First-principles data

Ag5Te2Se [C2/c]; OFR2 (remark: doubtful: it includes the strain energy of another functional's geometry); formation energy per atom: 0.00 eV per atom
K2Cd2STeSe [Cm]; SevenNet-l3i5 (machine-learned potential); formation energy per atom: -0.87 eV per atom
HfPd2Ag [P4/mmm]; PET-OMat-S (machine-learned potential); formation energy per atom: -0.57 eV per atom
Zn2SiO4-V [Imma]; DFT-PBEsol; formation energy per atom: -2.00 eV per atom; vs experiment: Zn2SiO4 (phenakite type, R-3): formation enthalpy = -1636.8 kJ/mol
Sc3Pd2Zn [P4/mmm]; r2SCAN-L (remark: doubtful: it includes the strain energy of another functional's geometry); formation energy per atom: -0.70 eV per atom
LaY4As5 [C2/m]; MACE-MPA-0 (machine-learned potential); formation energy per atom: -1.55 eV per atom
MgLaPd2 [R-3m]; r2SCAN+rVV10 (remark: doubtful: it includes the strain energy of another functional's geometry); formation energy per atom: -0.75 eV per atom
NaCaCoH6 [F-43m]; SevenNet-0 (machine-learned potential); formation energy per atom: -0.35 eV per atom
Pt2Co3Rh5Ni6 [Fmm2]; SevenNet-0 (machine-learned potential); formation energy per atom: 0.06 eV per atom
MnZrS3 [P21/m]; DFT (r2SCAN); formation energy per atom: -1.47 eV per atom
TaFeP [Pnma]; DFT (r2SCAN); formation energy per atom: -0.72 eV per atom
Pd3PtIn4 [Im-3m]; DFT-PBEsol; formation energy per atom: -0.50 eV per atom
Ti2Mo3S10 [Cm], nanosheet, thickness 1 layer; rev-vdW-DF2 (remark: doubtful: it includes the strain energy of another functional's geometry); formation energy per atom: -1.10 eV per atom
LuAlTa2O8 [P2]; SCAN (remark: doubtful: it includes the strain energy of another functional's geometry); formation energy per atom: -3.34 eV per atom
Mg4RhCu [I422]; WC (remark: doubtful: it includes the strain energy of another functional's geometry); formation energy per atom: -0.26 eV per atom
La2BiSn3O6Br3 [Cm]; DFT (r2SCAN); formation energy per atom: -2.15 eV per atom